| Compound | System | Theory | Remark | Result |
|---|---|---|---|---|
| low-density a-InGaZnO4 model with ρ = 4.75 g·cm⁻³ | O atom (bonded to 3 In; 2.68 Å from the defect) at interstitial H (charge -1; as H on metal; nearest metals Ga at 1.7 Å, In at 2.0 Å, In at 2.4 Å, In at 3.2 Å and Ga at 3.4 Å) | HSE06 on r2SCAN geometries | such values missed their lab check; a learned potential made the glass; usually not the lowest form at this charge | ¹⁷O quadrupolar coupling constant C_Q 3.85 MHz |
| amorphous Ga-Zn oxide (Ga:Zn = 1:1) | O atom (bonded to 2 Ga and 1 Zn at 1.84 to 1.89 Å), defect-free, quenched sample 1 | r2SCAN | such values missed their lab check; a learned potential made the glass | ¹⁷O quadrupolar coupling constant C_Q 5.86 MHz; electric-field-gradient (EFG) asymmetry η 0.20 |